Computed values

θ-TaN(0001), with a full layer of NH in the places of the next N, reaction N-H* + HfCl4 → N-HfCl3* + HCl, 0.89 nm² cell; r2SCAN+rVV10 (remark: not checked against measurements; its electronic state is in doubt); reaction energy (from the separated reactants to the adsorbed products) -1.60 eV; reaction energy (from the separated reactants to the separated products) -1.14 eV; desorption energy of the gaseous product 0.46 eV
adsorbate-free Mo (110) facet, C atom (in CH3Al; bonded to 3 H and Al) of the adsorbed product of the step AlMe2* → AlMe* + Me* (earlier: AlMe3 monomer dissociates at its bond to Me), coverage 0.89 per nm²; r2SCAN+rVV10 (remark: the product may have lower forms); bond length C-H 1.09 Å; bond length C-Al 1.96 Å; height above the adsorbate-free surface's top heavy atom 4.0 Å
monoclinic hafnia [P21/c, no. 14], H–Zr defect pair (H_i–Zr_Hf), net spin 0 μB at charge +1 and 1 μB at charge 0; r2SCAN (remark: one charge is never the lowest (negative U); such values missed their lab check); relaxation energy (charge +1, from the geometry of charge 0) 0.85 eV; Huang Rhys factor (charge +1, from the geometry of charge 0) 18; effective phonon energy (charge +1, along the +1/0 configuration coordinate) 38 meV; effective phonon energy (charge 0, along the +1/0 configuration coordinate) 32 meV
gaseous TaCl3Br2, name: dibromotrichlorotantalum; ωB97M-V//ωB97X-D3(BJ); Br 4p share of the orbital emptied by vertical ionization 70 %; Cl 3p share of the orbital emptied by vertical ionization 30 %; root-mean-square radius of the orbital emptied by vertical ionization 2.1 Å